DFT results

r2SCAN run on melt-quenched amorphous InGaZnO4 (quench rate 270 K/ps), Ga atom (bonded to 4 O; 3.80 Å from the defect) at an O vacancy holding two H (charge +2; as one H on metal and a hydroxyl; the missing O was bonded to 2 In, 1 Ga and 1 Zn; nearest metals Ga at 1.7 Å, Zn at 2.2 Å, In at 2.3 Å, In at 2.3 Å and In at 3.7 Å) (remark: such values missed their lab check; a learned potential made the glass) finished: ⁷¹Ga quadrupole coupling C_Q (eQV_zz/h) = -12.7 MHz, asymmetry η_Q of the quadrupole coupling tensor = 0.89
HSE06 on r2SCAN geometries run on amorphous indium gallium zinc oxide with an atomic ratio of In:Ga:Zn = 1:3:2, Ga atom (bonded to 4 O; 3.27 Å from the defect) at interstitial H (charge +1; as a hydroxyl; nearest metals Zn at 2.4 Å, Zn at 2.5 Å, In at 2.6 Å, Zn at 2.7 Å and Zn at 3.0 Å) (remark: such values missed their lab check; a learned potential made the glass) finished: ⁷¹Ga quadrupole coupling C_Q (eQV_zz/h) = -9.9 MHz
r2SCAN run on amorphous form of Ga2O3, Ga atom (bonded to 5 O; to 6 O without the defect; 2.78 Å from the defect) at interstitial H (charge +1; as a hydroxyl; nearest metals Ga at 2.5 Å, Ga at 2.7 Å, Ga at 2.8 Å, Ga at 2.8 Å and Ga at 2.8 Å) (remark: such values missed their lab check; a learned potential made the glass) finished: ⁷¹Ga quadrupole coupling C_Q (eQV_zz/h) = 18.2 MHz, asymmetry η_Q of the quadrupole coupling tensor = 0.64
LAK on r2SCAN geometries run on amorphous indium gallium zinc oxide with an atomic ratio of In:Ga:Zn = 1:1:2, Ga atom (neighbours O at 1.82, 1.83, 1.84 and 1.85 Å; nearest metal Ga at 2.99 Å; 3.81 Å from the defect) at interstitial H (charge +1; as a hydroxyl; nearest metals Zn at 2.3 Å, Zn at 2.6 Å, Zn at 2.6 Å, In at 2.7 Å and In at 2.8 Å) (remark: such values missed their lab check; a learned potential made the glass) finished: ⁷¹Ga quadrupole coupling C_Q (eQV_zz/h) = 7.0 MHz, asymmetry η_Q of the quadrupole coupling tensor = 0.72
LAK on r2SCAN geometries run on a-In-Ga-O (cation ratio In:Ga = 1:2), Ga atom (bonded to 4 O; 3.63 Å from the defect) at an O vacancy (charge +2; the missing O was bonded to 2 In and 2 Ga; nearest metals In at 2.1 Å, Ga at 2.4 Å, Ga at 2.5 Å, In at 2.5 Å and Ga at 3.6 Å) (remark: such values missed their lab check; a learned potential made the glass) finished: ⁷¹Ga quadrupole coupling C_Q (eQV_zz/h) = -9.4 MHz
HSE06 on r2SCAN geometries run on amorphous In-Ga-Zn oxide (In:Ga:Zn = 2:2:1), Ga atom (bonded to 5 O; 2.65 Å from the defect) at interstitial H (charge +1; as a hydroxyl; nearest metals Ga at 2.2 Å, Ga at 2.5 Å, Ga at 2.7 Å, In at 2.8 Å and Ga at 3.3 Å) (remark: such values missed their lab check; a learned potential made the glass) finished: ⁷¹Ga quadrupole coupling C_Q (eQV_zz/h) = -9.0 MHz
HSE06 on r2SCAN geometries run on amorphous indium gallium zinc oxide with an atomic ratio of In:Ga:Zn = 4:1:1, Ga atom (bonded to 4 O; 3.92 Å from the defect) at an O vacancy holding one H (charge +1; as H on metal; the missing O was bonded to 3 In and 1 Ga; nearest metals In at 2.2 Å, In at 2.2 Å, In at 2.3 Å, Ga at 2.4 Å and In at 3.1 Å) (remark: such values missed their lab check; a learned potential made the glass) finished: ⁷¹Ga quadrupole coupling C_Q (eQV_zz/h) = 14.6 MHz
LAK on r2SCAN geometries run on amorphous indium gallium zinc oxide with an atomic ratio of In:Ga:Zn = 2:1:1, Ga atom (bonded to 4 O; 3.75 Å from the defect) at an O vacancy (charge +2; the missing O was bonded to 3 In and 1 Zn; nearest metals In at 2.2 Å, In at 2.2 Å, In at 2.4 Å, Zn at 2.9 Å and In at 3.6 Å) (remark: such values missed their lab check; a learned potential made the glass; includes a lasting rearrangement of the glass) finished: ⁷¹Ga quadrupole coupling C_Q (eQV_zz/h) = -8.6 MHz